Mg2Pt2TiMnO8 (C2/m, #12) | GGA-PBEsol (remark: doubtful: the cell and its end members may not have kept one structure) | E_mix (ref. MgPtTiO4 and MgPtMnO4, both Imma): -27.66 meV per atom